## SnSSe, two-dimensional structure
MS2 results
remark: doubtful
ionization potential: 6.6 eV

## AgBr (silver bromide), two-dimensional structure
GGA-PBE results
ionization potential: 6.4 eV

## CdMnCl4, sheet
HSE results
ionization potential: 7.8 eV

## HfSSe, sheet, +3.2% uniaxial strain along a shortest lattice vector, other dimensions held
GGA-PBE results
ionization potential: 6.0 eV

## BaBrI, two-dimensional structure
r²SCAN results
remark: doubtful
ionization potential: 7.5 eV

## HgSbSeS2, sheet, +3.2% biaxial strain in its plane
HSE06@PBE results
ionization potential: 6.6 eV

## Pt3S3Te2Se, sheet
HSE results
remark: doubtful
ionization potential: 5.5 eV

## AlOCl (aluminum oxychloride), two-dimensional structure, in the unit cell of VOCl
GGA-PBEsol results
ionization potential: 8.1 eV

## LiCuBr2, sheet, +0.5% uniaxial strain in its plane, at right angles to a shortest lattice vector
HSE06+D3(BJ) results
remark: doubtful: the reference from which the result counts may be unsound
ionization potential: 6.8 eV

## TiHf2S3Se3, two-dimensional structure, +2% in-plane biaxial strain
rev-vdW-DF2 results
ionization potential: 6.0 eV

## BiSbSTe2, two-dimensional structure
HSEsol results
remark: doubtful
ionization potential: 6.3 eV

## CoBr2 (cobalt(II) bromide), two-dimensional structure, +3% in-plane biaxial strain
GGA-PBEsol results
ionization potential: 5.9 eV

## In2Te3, sheet, on the lattice of Sb2Te3
HSE results
ionization potential: 5.1 eV

## ordered ZrS1.5Se0.5, two-dimensional structure
rVV10 results
ionization potential: 6.2 eV

## GaIn2Se2S, two-dimensional structure
HSE06@PBE results
ionization potential: 6.5 eV

## ordered W0.5Mo0.5SeTe, two-dimensional structure
GGA-PBE results
ionization potential: 4.9 eV